Formula, Symmetry, System, Theory, Remark, Result
gas-phase reaction Hf(N(CH3)2)4 + SiH(NH2)3 → HfH(N(CH3)2)3 + Si(NH2)3(N(CH3)2), -, second reactant: a molecular model of a hydride on nitride; surface modeled: silicon nitride, r2SCAN-D4//ωB97X-D3(BJ), not checked against measurements, ΔH of reaction at 298 K 25.3 kJ/mol
SiF3 adsorbed on Si-terminated hexagonal MoSi2(10-11), -, -, r2SCAN+rVV10//rev-vdW-DF2, the same calculation in rev-vdW-DF2 missed its lab check, "formation energy E_f with respect to gaseous HF, SiH4 and H2 -4.74 eV"
Sc-substituted wurtzite GaN (41.7% cation-site substitution), -, "ε = -3% (biaxial), (0001) film, Ga28Sc20N48 SQS supercell, collective wurtzite-to-wurtzite inversion via the layered-hexagonal geometry", DFT-r2SCAN, -, spontaneous polarization Ps (half the switched charge along c) 127.1 μC/cm2
the reaction Al(CH3)2Cl* → Al(CH3)2* + Cl* on Rh(211), -, -, r2SCAN+rVV10//rev-vdW-DF2, this method puts whole depositions too far uphill; the slab's lower magnetic state isn't used, reaction energy at infinite separation of the adsorbed species -0.69 eV
Ni_S defect in a free-standing 2H-WS2 monolayer, -, -, r2SCAN+rVV10, such values missed their lab check, (+/0) CTL above the VBM -0.28 eV; (+/0) CTL below the CBM 2.26 eV; vacuum-aligned ε(+1/0) -6.24 eV; (0/-) CTL above the VBM 1.94 eV; (0/-) CTL below the CBM 0.03 eV; vacuum-aligned ε(0/-1) -4.01 eV
non-crystalline Ga-Zn oxide of metal composition Ga:Zn = 1:1, -, "O atom (bonded to 2 Ga and 1 Zn; 3.84 Å from the defect) at an O vacancy holding two H (charge 0; as two H on metals; the missing O was bonded to 2 Ga and 1 Zn; nearest metals Ga at 1.8 Å, Zn at 1.9 Å, Ga at 2.2 Å, Zn at 3.2 Å and Ga at 3.2 Å)", LAK on r2SCAN geometries, "such values missed their lab check; a learned potential made the glass; the sign means little, as η is near 1", ¹⁷O quadrupole coupling constant (C_Q) -3.21 MHz
a-InGaZnO (In:Ga:Zn = 1:2:1), -, "O atom (neighbours Ga at 1.80 Å (which has 3 O), Ga at 1.80 Å (4 O); 2.93 Å from the defect) at an O vacancy (charge +1; the missing O was bonded to 3 Ga; nearest metals Ga at 1.8 Å, Ga at 1.8 Å, Ga at 2.4 Å, Ga at 3.3 Å and Zn at 3.4 Å)", DFT-r2SCAN, not checked against measurements; a learned potential made the glass; this form is never the stable one in HSE06, ¹⁷O isotropic hyperfine coupling constant -49.0 MHz; smallest-magnitude principal component of the oxygen-17 hyperfine interaction -28.5 MHz; principal value of A(¹⁷O) with the second-largest magnitude -29.4 MHz; largest-magnitude principal component of the oxygen-17 hyperfine interaction -89.2 MHz
"tetragonal (P42/nmc) HfO2 doped with Sn on 6.25% of the cation sites, plus uncompensated vacancies on 3.12% of the O sites", -, "fully relaxed, single Hf30Sn2O62 SQS", r2SCAN+rVV10, "the tetragonal cell is distorted, and is tetragonal only on average", crystal density 10.285 g cm⁻³
gaseous MnBr3⁻, -, "sextet, anion of: manganese tribromide", ωB97X-D3(BJ), -, harmonic frequency 1 of 6 (lowest to highest) 56 cm-1; harmonic frequency 2 of 6 (lowest to highest) 57 cm-1; harmonic frequency 3 of 6 (lowest to highest) 90 cm-1; harmonic frequency 4 of 6 (lowest to highest) 177 cm-1; harmonic frequency 5 of 6 (lowest to highest) 287 cm-1; harmonic frequency 6 of 6 (lowest to highest) 287 cm-1
polar orthorhombic HfO2, Pca21, "O interstitial, charge -1, spin 1/2, about C1 symmetry, nucleus: Hf with 8 O at 2.06 to 2.49 Å, 2.1 Å from the atom with the most spin", PBEsol on HSE06 geometries, this charge is never the stable one; the electron may be partly the host's own, spin density integrated over the atom's Voronoi cell -0.008 electrons
third intermediate in the aqueous cleavage of the Si-O bond of Si(OSiH3)2(OH)-OSiH3 (a cluster model of SiO2) by water, -, "3 further explicit waters, in pure water, associative path; at this point: adduct", ωB97M-V/SMD//B3LYP-D4, -, Si(central)–O(leaving) Wiberg index 0.32; intrinsic atomic orbital (IAO) charge on the Si center 1.88 e; charge of the departing O atom in the intrinsic atomic orbital basis -0.85 e
hydroxylated anatase TiO2(001) surface with a terminal OH density of 4.7 nm⁻², -, "reaction O-H* + SiCl4 → O-SiCl3* + HCl (first ligand exchange), A = 1.28 nm² per surface cell", rev-vdW-DF2//r2SCAN+rVV10, not checked against measurements, "reaction energy after desorption of the gaseous product, relative to the separated reactants -0.36 eV; reaction energy from separated reactants to adsorbed products, before desorption -0.67 eV; desorption energy of the gas-phase product 0.32 eV"
the reaction Ta(HCl)(NH2)Cl3* → Ta(NH2)Cl3* + HCl* on N-terminated ε-TaN(10-11), -, -, harmonic transition-state theory on RPBE//rev-vdW-DF2, "freeing the products takes more than this barrier; no saddle, and the path may rise further; a reactant or product has no intact minimum", log10 k_fwd (s⁻¹) at 200 °C 12.5; log10 k_fwd (s⁻¹) at 300 °C 12.5; log10 k_fwd (s⁻¹) at 400 °C 12.5
Si3Ge (space group P-4m2) in which Sb replaces 3.12% of the Ge atoms (3.8×10²⁰ cm⁻³), -, "ordered alloy phase, periodic dopants in the neutral charge state, undoped r2SCAN lattice vectors, spin-orbit effects omitted", TASK on r2SCAN geometries, the same calculation in HSE06 missed its lab check, "m_opt,∥c (undoped host, RBA, matched electron concentration) 0.345 m_0; optical effective mass perpendicular to the c axis (undoped host, rigid bands, same electron concentration) 0.496 m_0"
cyclo[CH2CH2CHCHCH]* dissociation to CpH* and H* over Ni/Si-terminated NiSi(111), -, -, optB88-vdW//rev-vdW-DF2, not checked against measurements, reaction energy at infinite separation of the adsorbed species 0.38 eV
C40 TaSi2(0001) / 7 atomic planes of N-terminated rock-salt TiN(111) / C40 TaSi2(0001) junction, -, "stack listed bottom to top, 3:7:3 surface unit cells, maximum strain 3%, twist between close-packed rows of successive crystals 17° then 17°", DFT-r2SCAN, an idealized interface, net Bader charge per unit area on the bottom TaSi2 layer 10.3 e/nm²; TiN net Bader charge per unit interface area -20.6 e/nm²; Q_Bader/A of the upper TaSi2 10.3 e/nm²
monoclinic (P21/c) HfO2 with Y on 9.38% of the cation sites and P on 9.38% of the cation sites, -, "stress-free, one quasi-random Hf26Y3P3O64 cell", r2SCAN+rVV10, -, crystal density 8.889 g cm⁻³; effective polar phonon wavenumber 333 cm-1
the reaction SiHF2* → SiHF* + F* on Ru/Si-terminated CsCl-type RuSi(110), -, -, RPBE//rev-vdW-DF2, -, activation energy from the adsorbed reactant 1.24 eV
"clean Si0.5Ge0.5(001)-(2×1) surface, pseudomorphically strained to Si (−2.0% strain)", -, "reaction Ge (adatom) + Si (top layer) → Ge (top layer) + Si (adatom) (an adatom's exchange into the top layer), A = 2.36 nm² per surface cell", r2SCAN+rVV10, not checked against measurements; one random arrangement of the alloy, activation energy barrier (Ea) 1.17 eV; reverse activation energy 0.88 eV
gaseous Me2S, -, name: dimethyl sulfide, binary-encounter-Bethe (BEB) theory on Hartree-Fock orbitals with an ωB97M-V threshold, not checked against measurements, electron-impact total ionization cross section (TICS) at 10 eV 0.319 Å²; electron-impact total ionization cross section (TICS) at 12 eV 0.805 Å²; electron-impact total ionization cross section (TICS) at 15 eV 1.78 Å²; electron-impact total ionization cross section (TICS) at 20 eV 3.92 Å²; electron-impact total ionization cross section (TICS) at 30 eV 6.98 Å²; electron-impact total ionization cross section (TICS) at 50 eV 9.36 Å²
single O2 molecule in an interstitial position in amorphous 5:1 In-Zn oxide, -, -, DD-PBE0, "a learned potential made the glass; not checked against measurements, and a related check on crystals missed", standard deviation over sites beside voids of the effective correlation energy U 0.39 eV
Zr2NiP2, P63/mmc, DFT-r2SCAN optimised crystal structure, PBEsol + Boltzmann transport with a constant mean free path, not checked against measurements, "three-axis average of the transverse orbital MR at a field-mean free path product of 100 T nm 3.3 %; three-axis average of the transverse orbital MR at a field-mean free path product of 1000 T nm 98 %; relative resistivity change from orbital motion in a longitudinal magnetic field, averaged over three axes at Bℓ = 100 T nm 1.3 %; relative resistivity change from orbital motion in a longitudinal magnetic field, averaged over three axes at Bℓ = 1000 T nm 16 %"
"asymmetrical tilt boundary (-1 1 0)/(0 0 -1) in face-centered cubic copper, tilt axis [110], misorientation 90.0°", -, -, r2SCAN + Landauer transport, this method missed its lab check, "area-specific resistance 0.168 fΩ m²; average electron reflection coefficient, incident from the (-1 1 0) grain 18.0 %; average electron reflection coefficient, incident from the (0 0 -1) grain 14.0 %; Landauer–Büttiker conductance per unit area 0.9558 ×10¹⁵ S/m²"
PdSi, Pnma, "randomly placed Pd vacancies, 6.2 per 100 lattice sites, or 12% of the Pd sites", DFT-PBEsol, "a cell changed shape, which a film might not allow", "g(EF), electronic density of states per atom at the Fermi level 0.28 states/(eV atom)"